| crystal | space group | case | theory | remark | result |
|---|---|---|---|---|---|
| theta-Al2O3 | C2/m | vacancy of Al next to interstitial H, charge -1, spin 1/2, on the Al site with 4 O at a mean 1.77 Å, about Cs symmetry, nucleus: Al with 6 O at 1.85 to 2.04 Å, 1.89 Å from the atom with the most spin, mean of 2 alike | PBEsol on HSE06 geometries | - | quadrupole coupling constant C$_{Q}$(²⁷Al) 3.37 MHz; local spin population from Voronoi analysis -0.004 electrons |
| Si(100)(2×1) with two Cl atoms per dimer (one on each Si) | - | etch step (*Si)2(*SiCl)SnCl → the surface without it + SnCl2(g) (SnCl2 leaving, with its neighbour's Cl; Sn in place of the reacting Si atom), 1.18 nm² cell | rev-vdW-DF2//r2SCAN+rVV10 | not checked against measurements; for the first to leave a perfect terrace | energy of reaction to the adsorbed products, before desorption 3.21 eV |
| HfZrO4 | Pc | Sr on Hf's site next to interstitial H, polar orthorhombic phase, Hf and Zr in alternate (001) planes, charge 0, spin 1/2, about C1 symmetry, nucleus: Hf with 7 O at 2.03 to 2.25 Å, 2.09 Å from the atom with the most spin | PBEsol on HSE06 geometries | this charge is never the stable one | local spin population from Voronoi analysis -0.009 electrons |
| tantalum nitride (TaN) | P$\bar{6}$2m, no. 189 | Mn interstitial defect | r²SCAN | - | QTAIM atomic charge q(Mn) -0.40 e; μ(Mn) 0 μB; defect relaxation volume 16.0 Å3; minimum Mn-N distance 2.09 angstrom; minimum Mn-Ta distance 2.19 angstrom |
| Al$_{2}$Sc intermetallic | Fd$\bar{3}$m, no. 227 | N–vacancy complex ($\mathrm{N_{i}}$–$\mathrm{V_{Sc}}$) | LAK + defect scattering theory | not checked against measurements; only metastable, as the same atoms are lower as a pair | residual resistivity increase per at.% of defects, dilute limit 44.2 μΩ cm per at.% |
| bare Pt(111) | - | ordered monolayer of the thiol C7H8S (R-SH → RS* + ½ H2, R = benzyl), 3.75 molecules per nm², 1 per cell | rev-vdW-DF2 | - | average number of molecule–surface bonds 2 per molecule; mean bonding distance between sulfur in the molecule and platinum in the surface 2.30 angstrom |
| gas-phase dissociative ionization e⁻ + Nb(O)HEt2 → NbHEt2⁺ + O + 2 e⁻ | - | - | ωB97M-V//ωB97X-D3(BJ) | not checked against measurements; unsure, as CCSD(T) disagrees | thermochemical threshold at 0 K 13.90 eV |
| BP | F$\bar{4}$3m, no. 216 | Ge on P's site at the B core of the 30° Shockley partial, Burgers vector 1/6⟨112⟩, line along ⟨110⟩, glide plane (111), core structure: glide set, with its core atoms paired along the line, one defect per 12.8 Å of line | HSE06 on r2SCAN geometries | not checked against measurements | most stable charge state at the dislocation core with the Fermi level at mid-gap -1 e; most stable charge state in the bulk with the Fermi level at mid-gap -1 e |
| an O vacancy with added F near the interface of monoclinic HfO2(001) on amorphous SiO2 | - | 5.9 Å into the monoclinic HfO2 from interface 1 | HISS | one site in one model; shallow levels aren't counted | preferred charge state with E$_{F}$ at the top of the valence band of monoclinic HfO$_{2}$ 1 e; thermodynamically stable charge q with E$_{F}$ at E$_{C}$ of monoclinic HfO$_{2}$ -1 e |
| reaction Si$_{3}$H$_{8}$* → SiH$_{3}$SiHSiH$_{3}$* + H* on Ni-terminated δ-Ni$_{2}$Si(100) (axes b < a < c) precovered with 2.9 PF$_{3}$ per nm² | - | 1.05 nm² cell | harmonic transition-state theory on RPBE//rev-vdW-DF2 | the layer rearranges into a higher form than its reference, and a lower one may exist | log10 of the probability of reaction per impinging gas molecule at 300 °C, provided the layer does not block it 0.0 |
| wurtzite OZn | P6$_{3}$mc, no. 186 | Li–N complex ($\mathrm{Li_{Zn}}$–$\mathrm{N_{O}}$), charge -1, spin 1/2, about C3v symmetry, nucleus: O with 4 Zn at 1.96 to 2.02 Å, 3.07 Å from the atom with the most spin, mean of 3 alike | HSE06 | - | ¹⁷O isotropic hyperfine coupling constant -12.0 MHz; ¹⁷O dipolar hyperfine coupling T (A∥ = a$_{iso}$ + 2T) -4.01 MHz; ¹⁷O C$_{Q}$ 0.42 MHz; EFG asymmetry parameter η 0.02; local spin population from Voronoi analysis 0.021 electrons; atomic s spin population ρ$_{s}$ (PAW sphere) 0.002 electrons |
| reaction of the HF$_{2}$⁻ anion with InF$_{2}$(H$_{2}$O)–OIn(OH)$_{2}$(H$_{2}$O) (model compound for In$_{2}$O$_{3}$) that cleaves the In–O linkage in water | - | 3 further explicit waters, etchant at 1 mol/L, a path on which the metal first binds the new group | ωB97M-V/SMD//B3LYP-D4 | this method missed its lab check; in ωB97M-V/SMD it lies below a neighboring minimum, so is no barrier from that side; includes the metal's uptake of water; the metal may hold too few waters; forms with a further bridge, which can be much lower, were left out | G$_{rel}$ of the 3rd TS (2 H transfers, T = 25 °C, separated reactants as reference) -62.2 kJ/mol |
| gaseous Mo(CO)4(OH2) | - | name: aquatetracarbonylmolybdenum | binary-encounter-Bethe (BEB) theory on G0W0 levels//ωB97X-D3(BJ) | not checked against measurements | total electron-impact ionization cross section at the peak 21.8 Å²; peak position of the electron-impact ionization cross section 83 eV |
| Cl on O's site in amorphous Ga-Zn oxide (Ga:Zn = 1:5) | - | at an O site originally bonded to Ga at 1.80 Å, Ga at 1.82 Å, Zn at 1.96 Å, Fermi level at the conduction band minimum, against ½Cl2 and ½O2 | DD-PBE0 | a learned potential made the glass; not checked against measurements; one site in one model; includes a lasting rearrangement of the glass | energy required to form the defect in charge state +1 2.26 eV |
| RuAl intermetallic | Pm$\bar{3}$m, no. 221 | Cr incorporated on the Ru sublattice, rich limits set by the pure elements or spontaneous vacancies, ignoring other compounds | r²SCAN | not checked against measurements | Cr impurity formation energy in the Ru-rich limit, referenced to bulk Cr 0.64 eV; Cr impurity formation energy in the Al-rich limit, referenced to bulk Cr -0.79 eV |
| (101) surface of α-cristobalite SiO$_{2}$ with 4.9 Q³ silanols/nm² | - | band of the Si-O stretch of OH bonded to Si (the lower in wavenumber of 2 such; one mode per cell) at the reacting site after the step O-H* + SiMe2(NMe2)2 → O-SiMe(NMe2)2* + CH4, 1.6 nm² cell | rev-vdW-DF2 | not checked against measurements; the product may have lower forms | I$_{IR}$ per cell (E ⊥ surface) 0.0 km/mol |